DFT results

With ωB97X-D3(BJ), we obtain for gaseous PCl2(OiPr)⁻ (doublet, anion of: dichloro(isopropoxy)phosphine) a Hirshfeld spin population summed over the atoms of the isopropoxido ligand of 0.11.